Computed values

r²SCAN gives an O atom (bonded to 1 In, 2 Ga and 1 Zn; 3.75 Å from the defect) at an O vacancy (charge +2; the missing O was bonded to 1 In, 1 Ga and 1 Zn; nearest metals In at 2.1 Å, Zn at 2.2 Å, Ga at 2.4 Å, Zn at 2.9 Å and Zn at 3.0 Å) in amorphous InGaZnO4 (a-InGaZnO4) (remark: not checked against measurements; a learned potential made the glass; without the cell's charged background, about 0.2 eV higher per unit of positive charge; with the core hole its sign may differ) an O 1s binding energy shift in the initial-state approximation, relative to the O mean in the pristine film of -0.14 eV and an O 1s binding energy shift in the initial-state approximation, relative to the same atom without the defect of 0.11 eV.